Calculated properties

GdPt₂InSi (space group P4/nmm) | r2SCAN | minimum platinum–silicon bond distance d_min: 2.31 angstrom | minimum platinum–indium bond distance d_min: 2.80 angstrom | minimum gadolinium–platinum bond distance d_min: 3.16 angstrom
Mg₂InNpO₆ (space group R3) | r2SCAN | magnetic moment on the neptunium atom: 1.84 μB
C₁₀H₃₂CuN₂O₁₄P₄ (space group P1̄) | r2SCAN+rVV10 | magnetization M: 0.0 μB per atom
KHg₅Cl₁₁ (space group C2/m) | r2SCAN+rVV10 | atomic volume: 27 A^3/atom
LaMgGaGe2 (space group P3m1) | r2SCAN | formation energy: -0.6 eV per atom
BaNiTeO₆ (space group P312) | r2SCAN+U | B/G ratio: 2.22 | compressional wave velocity: 5.60 km/s | transverse sound velocity: 2.97 km/s | mean acoustic wave velocity: 3.32 km/s | ΘD: 407 K | minimum phonon thermal conductivity: 1.1 W m-1 K-1
MnRh2Ir5 (space group I4/mmm) | r2SCAN | average QTAIM charge of Mn: 1.01 e | average QTAIM charge of Rh: 0.10 e | average QTAIM charge of Ir: -0.24 e
KZnPuS₃ (space group Cmcm) | r2SCAN+rVV10 | average QTAIM charge of K: 0.84 e | average QTAIM charge of Zn: 0.84 e | average QTAIM charge of Pu: 1.81 e | average QTAIM charge of S: -1.16 e
Y₃Zr₃IrTe₂ (space group P6̄2m) | r2SCAN | unscreened free-carrier plasma energy ħω_p: 2.79 eV | smallest principal Drude plasma energy ħω_p: 1.64 eV | energy of the lowest plasmon mode: 15.94 eV | plasmonic FOM (−Re ε/Im ε) at 633 nm: 0.07 | percentage of solar radiation absorbed by an opaque slab: 47 % | visible transmittance T_vis at a film thickness of 10 nm: 34 %
PbGdF₅ (space group C2/c), Gd-155 Moessbauer spectrometry | r2SCAN | δ(Gd) relative to the SmPd₃ source: 0.59 mm/s | quadrupole coupling eQV_zz at the Gd site: 4.95 mm/s | zz component of the Gd electric-field-gradient tensor in its principal axis system: 11.2 ×10²¹ V/m² | quadrupole asymmetry parameter for gadolinium: 0.00
ScHfCu (space group P4/nmm) | r2SCAN | minimum hafnium–copper bond distance d_min: 2.82 angstrom | minimum scandium–copper bond distance d_min: 2.82 angstrom
KWO(P₂O₇) (space group P2₁/c) | r2SCAN+U | minimum phosphorus–oxygen bond distance d_min: 1.48 angstrom | minimum tungsten–oxygen bond distance d_min: 1.70 angstrom | minimum potassium–oxygen bond distance d_min: 2.61 angstrom
BaMg2PtGe (space group I4mm) | r2SCAN | L*: 79 | redness (a*): -3 | b*: 3 | CIELAB chroma C*: 5
YAg₅Te₄ (space group Immm) | r2SCAN+rVV10 | average QTAIM charge of Ag: 0.20 e | average QTAIM charge of Y: 1.87 e | average QTAIM charge of Te: -0.71 e
CsNa₂Cl₃ (space group Immm) | HSE06 | calculated Eg (direct): 6.16 eV | calculated Eg (with SOC): 6.14 eV
V₄O₅(AsO₄)₂ (space group P1) | r2SCAN | minimum vanadium–oxygen bond distance d_min: 1.65 angstrom | minimum arsenic–oxygen bond distance d_min: 1.66 angstrom